bilayer α-In2Se3 with oppositely polarized layers (tetrahedral sides inward) in AcBbA BcCaB registry, at +4% biaxial strain, sites lettered from the bottom, anions in capitals; LDA (remark: not checked against measurements); interlayer spacing between the facing atomic planes 2.767 Å; electrostatic potential step (vacuum above minus below) 24.9 mV; interlayer shear mode of rigid layers 15.4 cm-1; interlayer breathing mode of rigid layers 24.1 cm-1; mean electrostatic potential at the upper layer's atoms minus the lower's 22.4 mV
AbA BcB-stacked WS2 bilayer at 0° twist, under a vertical pressure of 8 GPa, sites lettered from the bottom, anions in capitals; r²SCAN+rVV10 (remark: not checked against measurements); interlayer spacing between the facing atomic planes 2.625 Å; electrostatic potential step (vacuum above minus below) -141.9 mV; interlayer shear mode of rigid layers 32.3 cm-1; interlayer breathing mode of rigid layers 57.8 cm-1; splitting of the top two valence bands at K 169 meV; mean electrostatic potential at the upper layer's atoms minus the lower's -140.7 mV